Computed values

| formula | case | method | result |
|---|---|---|---|
| post-reaction complex of the ligand exchange ReCl₅ + AlI₃ → ReCl₄I + AlClI₂ in the gas phase | triplet | ωB97X-D3(BJ) | Al-Cl internuclear distance for the bond formed in going from reactants to products 2.24 Å; MBO(Al–Cl) for the bond formed during the reaction 0.75 |
| gas-phase ligand exchange Ni(acac)2 + Al(CH3)2Cl → Ni(acac)Cl + Al(acac)(CH3)2 | acac: acetylacetonate | ωB97X-D3(BJ) | reacting Al-Cl bond distance in reactant 2 2.11 Å; Mayer bond index for the Al-Cl bond that reacts in the second reactant 1.14; Al Hirshfeld charge (reactant 2) 0.58 e |
| transition state for the insertion reaction AlCl₃ + GeH₂ → Al(GeH₂Cl)Cl₂ in the gas phase | singlet path, step 2 of 2 | ωB97X-D3(BJ) | scissile Al–Cl bond distance 3.10 Å; Al-Cl Mayer bond order (bond broken by the reaction) 0.16; Al-Ge internuclear distance for the bond formed in going from reactants to products 2.40 Å; MBO(Al–Ge) for the bond formed during the reaction 0.91; Ge-Cl internuclear distance for the bond formed in going from reactants to products 2.21 Å; MBO(Ge–Cl) for the bond formed during the reaction 0.89 |
| gas-phase ligand-exchange reaction AlH(CH₃)₂ + TiCl₄ → AlH(CH₃)Cl + Ti(CH₃)Cl₃ | - | ωB97X-D3(BJ) | distance between the newly bonded Al and Cl atoms in the first product 2.10 Å; Al-Cl Mayer BO (bond formed, product 1) 1.16; Al Hirshfeld charge (first product) 0.55 e; d(Ti–C) of the new bond in the second product 2.01 Å; MBO of the newly formed Ti–C bond in product 2 1.20; charge on the titanium centre in the second product by Hirshfeld partitioning 0.45 e |
| gas-phase ligand-exchange TS for NiCl₂ + Al(C₂H₅)₃ → Ni(C₂H₅)Cl + Al(C₂H₅)₂Cl | singlet path, step 2 of 2 | ωB97X-D3(BJ) | Al-Cl internuclear distance for the bond formed in going from reactants to products 2.26 Å; MBO(Al–Cl) for the bond formed during the reaction 0.67 |
| post-reaction complex of the ligand exchange SiCl₃CH₃ + Al(CH₃)₃ → SiCl₂(CH₃)₂ + Al(CH₃)₂Cl in the gas phase | singlet | ωB97X-D3(BJ) | Al-Cl internuclear distance for the bond formed in going from reactants to products 2.15 Å; MBO(Al–Cl) for the bond formed during the reaction 1.00 |
| post-reaction complex of the ligand exchange SiHCl(CH₃)₂ + Al(CH₃)₃ → SiH(CH₃)₃ + Al(CH₃)₂Cl in the gas phase | singlet | ωB97X-D3(BJ) | Al-Cl internuclear distance for the bond formed in going from reactants to products 2.14 Å; MBO(Al–Cl) for the bond formed during the reaction 1.02 |